DFT results

fluorinated monoclinic HfO2(-111), with 18.3 F per nm²; HSE06 ΔSCF on r2SCAN+rVV10 geometries (remark: its lab check passed, but had no case like this; the surface is metastable, as it has a lower form); core-level O 1s binding energy (interior line, about 5 Å deep, from the vacuum level, calibrated to one measured line): 537.95 eV
a-SiO2 (4.1 OH/nm²), O atom (in C7H8OSi; bonded to C and Si; accepting an H bond from O) of the adsorbed product of the step O-H* + O-SiPh(OMe)2* → (O)2SiPh(OMe)* + MeOH (earlier: SiPh(OMe)3 binds at O-H and loses OMe as MeOH), 0.69 nm⁻² coverage; HSE06 ΔSCF on r2SCAN+rVV10 geometries (remark: its lab check passed, but had no case like this; one small patch, and a learned potential made the glass; the surface is metastable, as it has a lower form; the product may have lower forms); core-level O 1s binding energy (from the vacuum level of the adsorbate-free surface, calibrated to one measured line): 538.34 eV; core-level O 1s binding-energy shift (relative to the substrate's own line): 0.17 eV
a-Al2O3 (7.2 OH/nm²), surface O atom (bonded to H and 2 Al; donating an H bond to O; 2.5 Å below the adsorbate-free surface's top heavy atom) beside reacted SiCl2 (turned into Cl2HOSi (with OH from the slab, on Al)), 0.90 nm⁻² coverage; PBEsol ΔSCF on r2SCAN+rVV10 geometries (remark: its lab check passed, but had no case like this; one small patch, and a learned potential made the glass; the surface is metastable, as it has a lower form; other products may be lower); core-level O 1s binding energy (from the vacuum level of the adsorbate-free surface, calibrated to one measured line): 537.73 eV; core-level O 1s binding-energy shift (relative to the substrate's own line): 1.69 eV